Simulation summary

At the r2SCAN+rVV10 level, the neutral Cu_{i} defect in FeRaLiF6 (space group P312) (27-atom cell) shows a M_tot per cell of 14 Bohr magnetons and a maximum atom-resolved spin moment of 4.091 Bohr magnetons.
According to r2SCAN, the In_{Sn} defect in Sn3Ca4GeN8 (space group R-3m) (1 in 6) has a M_tot per cell of 1 Bohr magnetons and a maximum atom-resolved spin moment of 0.165 Bohr magnetons.
At the PBEsol level, V substituting for Cd in rock-salt CdS (space group Fm-3m) (6.25% V) (remark: doubtful: the moment doesn't fit the electron count, so bands are partly filled on this k-mesh) shows a M_tot per cell of 2.778 Bohr magnetons and a maximum atom-resolved spin moment of 2.305 Bohr magnetons.
At the LDA level, the Hg_{In} defect in AlGaInN3 (space group Cc) (1 in 6) shows a M_tot per cell of 0.984 Bohr magnetons and a maximum atom-resolved spin moment of 0.437 Bohr magnetons.
According to r2SCAN, the Re_{Nb} defect in monoclinic gadolinium orthoniobate (12.5% Re) has a M_tot per cell of 58 Bohr magnetons and a maximum atom-resolved spin moment of 6.757 Bohr magnetons.
At the LDA level, Ag substituting for Zn (site 2 of 2) in Mg4Zn3O7 (space group I4/mmm) (6.67% Ag) (remark: doubtful: the moment doesn't fit the electron count, so bands are partly filled on this k-mesh) shows a M_tot per cell of 0.778 Bohr magnetons and a maximum atom-resolved spin moment of 0.284 Bohr magnetons.
According to PBEsol+SOC, a neutral Mg vacancy in MgZnO2 (space group I-42d) (under +0.75% of biaxial strain in the (001) plane, 32-atom cell) has a M_tot per cell of 1.999 Bohr magnetons, a maximum atom-resolved spin moment of 0.340 Bohr magnetons and a maximum absolute m_orb over all atomic sites of 0.003 Bohr magnetons.
At the PBEsol level, the C_{O} defect (4-fold site) in M'-gadolinium orthotantalate (1 in 16) shows a M_tot per cell of 28 Bohr magnetons and a maximum atom-resolved spin moment of 6.868 Bohr magnetons.
According to r2SCAN, the neutral Mg_{i} defect in spinel magnesium scandium selenide (28-atom cell) (remark: doubtful: the moment doesn't fit the electron count, so bands are partly filled on this k-mesh) has a M_tot per cell of 0.553 Bohr magnetons and a maximum atom-resolved spin moment of 0.097 Bohr magnetons.
At the r2SCAN+D3(BJ)-ATM level, the Ir_{Al} defect in chalcopyrite copper aluminum selenide (1 in 10) shows a M_tot per cell of 2 Bohr magnetons and a maximum atom-resolved spin moment of 1.092 Bohr magnetons.
According to HSE06, the neutral V_{Ru} defect in RuMnYC2 (space group I-4m2) (25-atom cell) (remark: doubtful) has a M_tot per cell of 9.197 Bohr magnetons.
According to AM05, the In_{Sr} defect in strontium dialuminate (space group C2/c) (1 in 4) has a M_tot per cell of 1 Bohr magnetons and a maximum atom-resolved spin moment of 0.463 Bohr magnetons.
According to LDA, the neutral V_{W} defect (site 1 of 4) in ordered WS0.5Se1.5 (space group P3m1) (48-atom cell) (remark: doubtful: the moment doesn't fit the electron count, so bands are partly filled on this k-mesh) has a M_tot per cell of 0.663 Bohr magnetons and a maximum atom-resolved spin moment of 0.057 Bohr magnetons.
At the rev-vdW-DF2 level, the As_{Ge} defect in half-Heusler CoVGe (1 in 8) (remark: doubtful) shows a M_tot per cell of 0.004 Bohr magnetons and a maximum atom-resolved spin moment of 0.001 Bohr magnetons.
According to PBEsol, the neutral Cl_{i} defect in LiCsTeCl6 (space group P312) (27-atom cell) (remark: doubtful: the cell, or its vacuum, may be too small for this result) has a M_tot per cell of 0.333 Bohr magnetons and a maximum atom-resolved spin moment of 0.157 Bohr magnetons.
According to rVV10, the Au_{Zn} defect in ZnSnMg2O4 (space group Pmm2) (1 in 4) (remark: doubtful) has a M_tot per cell of 0.234 Bohr magnetons and a maximum atom-resolved spin moment of 0.033 Bohr magnetons.
At the optPBE-vdW level, Li substituting for S (site 3 of 3) in TiS3 (space group P21/m) (1 in 24) (remark: doubtful) shows a M_tot per cell of 0.006 Bohr magnetons and a maximum atom-resolved spin moment of 0.002 Bohr magnetons.
At the rSCAN level, the neutral V_{Si} defect (site 3 of 7) in Sn5Si7 (space group Pmm2) (24-atom cell) (remark: doubtful) shows a M_tot per cell of 0.211 Bohr magnetons and a maximum atom-resolved spin moment of 0.045 Bohr magnetons.
According to PBEsol+SOC, the Ge_{O} defect in bromellite (beryllium monoxide) (1 in 24) has a M_tot per cell of 1.993 Bohr magnetons, a maximum atom-resolved spin moment of 0.727 Bohr magnetons and a maximum absolute m_orb over all atomic sites of 0.002 Bohr magnetons.
At the r2SCAN+rVV10 level, Ge substituting for Sc in thortveitite (Sc2Si2O7) (space group C2/m) (1 in 6) shows a M_tot per cell of 1 Bohr magnetons and a maximum atom-resolved spin moment of 0.368 Bohr magnetons.
According to HSE06, a vanadium atom occupying a Te lattice site in MnSc2TeO8 (space group Cmmm) (1 in 4) (remark: doubtful) has a M_tot per cell of 11 Bohr magnetons.
At the PBEsol+SOC level, the Si_{P} defect in MgCaSrPAs (space group Cmc2_1) (1 in 6) (remark: doubtful: the moment doesn't fit the electron count, so bands are partly filled on this k-mesh) shows a M_tot per cell of 0.815 Bohr magnetons, a maximum atom-resolved spin moment of 0.124 Bohr magnetons and a maximum absolute m_orb over all atomic sites of 0.005 Bohr magnetons.
According to TASK, the Hg_{Na} defect (site 2 of 2) in SnSrNa2I6 (space group R3) (1 in 6) has a M_tot per cell of 1 Bohr magnetons and a maximum atom-resolved spin moment of 0.389 Bohr magnetons.
According to r2SCAN, the Fe_{Te} defect (site 5 of 5) in In7Te10 (space group R32) (1 in 20) has a M_tot per cell of 2 Bohr magnetons and a maximum atom-resolved spin moment of 2.983 Bohr magnetons.